{"compound": "amorphous In-Zn mixed oxide with a molar In-to-Zn ratio of 1:5", "system": "Zn atom (neighbours O at 1.97, 1.98 and 2.01 Å; H at 1.58 Å; nearest metal Zn at 2.72 Å; 1.58 Å from the defect) at interstitial H (charge -1; as H on metal; nearest metals Zn at 1.6 Å, Zn at 1.8 Å, Zn at 2.2 Å, Zn at 3.3 Å and Zn at 3.3 Å)", "method": "HSE06 ΔSCF on r2SCAN geometries", "remark": "not checked against measurements; a learned potential made the glass; usually not the lowest form at this charge; includes a lasting rearrangement of the glass; without the cell's charged background, about 0.2 eV higher per unit of positive charge", "Zn 2p binding energy relative to the average for zinc in the defect-free film [eV]": 0.05}
{"compound": "amorphous Ga-Zn mixed oxide with a molar Ga-to-Zn ratio of 1:1", "system": "Zn atom (with a share of the trapped electrons; neighbours O at 1.96, 2.01 and 2.21 Å; nearest metal Ga at 2.38 Å; 1.82 Å from the defect) at an O vacancy with one H 4.0 Å away (charge -1; as H on metal; the missing O was bonded to 2 Ga and 2 Zn; the metals nearest to the vacant site are Ga at 1.3 Å, Zn at 1.8 Å, Zn at 2.1 Å, Zn at 3.2 Å and Zn at 3.4 Å)", "method": "LAK ΔSCF on r2SCAN geometries", "remark": "not checked against measurements; a learned potential made the glass; metals trap two of the electrons; without the cell's charged background, about 0.2 eV higher per unit of positive charge", "Zn 2p binding energy relative to the average for zinc in the defect-free film [eV]": -0.55}
{"compound": "amorphous InGaZnO_x (In/Ga/Zn molar ratio 1/3/6)", "system": "Zn atom (with a share of the trapped electrons; neighbours O at 1.93, 2.02 and 2.12 Å; nearest metal Zn at 2.51 Å; 2.54 Å from the defect) at interstitial H (charge -1; as a hydroxyl; nearest metals Zn at 2.5 Å, Ga at 2.5 Å, Zn at 2.5 Å, Ga at 2.7 Å and Zn at 3.0 Å)", "method": "LAK ΔSCF on r2SCAN geometries", "remark": "not checked against measurements; a learned potential made the glass; metals trap two of the electrons, and in HSE06 such forms are almost never as stable as charge +1; includes a lasting rearrangement of the glass; without the cell's charged background, about 0.2 eV higher per unit of positive charge", "Zn 2p binding energy relative to the average for zinc in the defect-free film [eV]": -0.04}
{"compound": "amorphous Ga-Zn oxide (Ga:Zn = 1:5)", "system": "Zn atom (neighbours O at 1.90, 1.92, 2.00 and 2.19 Å; nearest metal Ga at 3.06 Å; 2.63 Å from the defect) at interstitial H (charge +1; as a hydroxyl; nearest metals Zn at 2.4 Å, Ga at 2.5 Å, Zn at 2.6 Å, Ga at 2.6 Å and Zn at 2.8 Å)", "method": "HSE06 ΔSCF on r2SCAN geometries", "remark": "not checked against measurements; a learned potential made the glass; without the cell's charged background, about 0.2 eV higher per unit of positive charge", "Zn 2p binding energy relative to the average for zinc in the defect-free film [eV]": 0.52}